Compound, Case, Theory, Remark, Arrhenius activation energy of molecular desorption at 250 °C [eV], Common logarithm of k_des in s⁻¹ for the molecularly adsorbed species leaving intact at 150 °C, Common logarithm of k_des in s⁻¹ for the molecularly adsorbed species leaving intact at 250 °C
bare molybdenum(110), "bis(ethylcyclopentadienyl)ruthenium adsorbed on a full inhibitor layer of aniline (bound by aniline → C6H6N* + ½ H2; 2.6 per nm²), surface cell area 1.54 nm²", transition-state theory on rev-vdW-DF2//r2SCAN+rVV10, not checked against measurements; with estimated vibrations, 0.57, 11.4, 12.7